DFT results

We ran a collision-limit estimate on ωB97M-V//PBE0-D3(BJ) on the gas-phase reaction ZrCp2(NEtMe)2 → ZrCp2(NEtMe) + NEtMe (remark: not checked against measurements) and found that its log10 of the upper-bound first-order rate constant (s⁻¹) in the high-pressure limit at 200 °C is -10.4, its log10 of the upper-bound first-order rate constant (s⁻¹) in the high-pressure limit at 300 °C is -4.9 and its log10 of the upper-bound first-order rate constant (s⁻¹) in the high-pressure limit at 400 °C is -1.1.